## D022 NbPd3 [I4/mmm], -1.5% biaxial strain in the (110) plane, other dimensions held
r2SCAN meta-GGA results
lowest optical phonon at the zone centre (negative if imaginary): 158.3 cm⁻¹

## cesium potassium fluoride CsK2F3 [P-3m1]
N12 results
lowest optical phonon at the zone centre (negative if imaginary): 60.89 cm⁻¹